{"compound": "ordered Sr₀.₅Ca₁.₅Zn", "space_group": "P4mm", "method": "r²SCAN", "Sr 4d projected DOS at the Fermi level (states/eV per Sr atom)": 1.02, "Ca 3d projected DOS at the Fermi level (states/eV per Ca atom)": 0.68, "Zn 3d projected DOS at the Fermi level (states/eV per Zn atom)": 0.007}